Computed values

| Compound | System | Method | Remark | Preferred charge state for a Fermi level at the valence band top of amorphous In₃GaZn₂O₈ [e] |
|---|---|---|---|---|
| N_O-H complex near the a-HfO₂/a-In₃GaZn₂O₈ interface | 6.4 Å into the amorphous In3GaZn2O8 from interface 1 | HSE06 | one site in one model; shallow levels aren't counted; the passivant doesn't stay bonded at the defect; includes a wider rearrangement of the stack; a more oxidized form may be more stable; its depth differs with its charge | 6 |